First-principles data

Within DFT (PBEsol), CrFeCoGa (F-43m, cubic) is found to have a lowest optical-branch frequency at the BZ center (negative for an imaginary mode) of 222.9 cm^-1.

Within DFT-LDA, Cs2K2CdAs2 (R-3m, rhombohedral) is found to have a reciprocal of the direction-averaged inverse hole effective mass of 1.114 m₀.

the BaMo3Te3 (0001) surface (P6_3/m, hexagonal) (4.6 Å thick layer) was studied in HSE06 hybrid DFT, where its ionisation energy equals 5.02 eV.

Within v2-sregTM, the RuPt5 (101) surface (P4/mmm, tetragonal) (8.0 Å thick layer) is found to have a density of electronic states g(E) within roughly 0.2 eV on either side of the Fermi level of 1.474 states/eV per atom.

Within r2SCAN meta-GGA, the FeRh4 (101) surface (I4/mmm, tetragonal) (7.9 Å thick layer) (remark: not the ground state; doubtful) is found to have a γ_surf of 2.44 J m-2.

A Ga dopant on a Sb site in SnSb2Te4 (R-3m, rhombohedral) (1 out of 8) was studied in r²SCANh (remark: doubtful), where its calculated max. energy gap near EF equals 0.295 eV.

Within r2SCAN meta-GGA, a Zn dopant on a Nb site (6-fold site) in Nb3Si2 (P4/mbm, tetragonal) (1 out of 18) is found to have a density of electronic states g(E) within roughly 0.4 eV on either side of the Fermi level of 0.474 states/eV per atom.

Within rVV10, corundum-type V2O3 (R-3c) is found to have a density of electronic states g(E) within roughly 0.4 eV on either side of the Fermi level of 0.739 states/eV per atom, a spin polarization near the Fermi level of 49.30 % and a highest spin magnetic moment among all atomic sites of 1.139 μB. Experimentally, it has an ordered moment of 1.2 μB (for V).

Within HISS, the ZrZn3 (0001) surface (P6_3/mmc, hexagonal) (10.8 Å thick layer) (remark: doubtful: it includes the strain energy of another functional's geometry) is found to have a γ_surf of 1.58 J m-2.

the ordered In0.5Ga0.5Sb (010) surface (Pmn2_1, orthorhombic) (18.0 Å thick layer) was studied in DFT (PBEsol), where its calculated band gap Eg equals 0.24 eV. In experiments on bulk In0.5Ga0.5Sb (alloy, F-43m), the band gap is 0.34 eV.

Hf2ZrNb2S10 (P3m1, trigonal) was studied in HSE06+D3(BJ), where its density of electronic states g(E) within roughly 0.4 eV on either side of the Fermi level equals 0.252 states/eV per atom.

Pt5Ge2 (C2/c) was studied in DFT (PBEsol), where its Debye temperature from elastic wave velocities equals 236.2 K.

A neutral H interstitial in RbKSe5 (Cm) (28-atom cell, from the pure elements) was studied in HSE06 hybrid DFT (remark: doubtful: it includes the strain energy of another functional's geometry), where its E_form equals 0.76 eV.

A (010)-oriented film of BeZnS2 (thickness ≈ 12 Å, indexed as {10-10} in the underlying hexagonal cell, Te substituted for the outermost S) was studied in DFT (PBEsol), where its nearest-neighbor distance averaged over all atoms equals 2.185 Å, its thickness between the outermost atoms equals 11.49 Å and its substituent–host nearest-neighbor distance in the film equals 2.387 Å.

A sheet of NbBSe (R-3m) (1 layer) was studied in rev-vdW-DF2 (remark: doubtful), where its work function equals 5.18 eV.

Within vdW-DF3-opt1, Ta3Nb5P8 (P1) is found to have a calculated energy gap between occupied and unoccupied states of 0.000 eV.